Simulation summary

| Crystal | Space group | Case | Theory | Remark | Result |
|---|---|---|---|---|---|
| ThB12 | Fm-3m | (001) surface, 11.3 Å film | r2SCAN+SOC | doubtful: the average over energy may be far from the value at the Fermi level itself, and can even change the other way | DOS near EF (about ±0.2 eV) 0.271 states/eV per atom |
| FeCo₂ | I4/mmm | - | DFT-LDA | - | total magnetic moment per atom 1.8 Bohr magnetons per atom |
| Ru2CoNi | Pmmm | (110) surface, 4.2 Å film | GGA-PBEsol | - | surface formation energy 2.4 J/m^2 |
| MnNiAs(110) surface | F-43m | film thickness 8.0 Å | GGA-PBE | - | work function Φ 4.3 eV |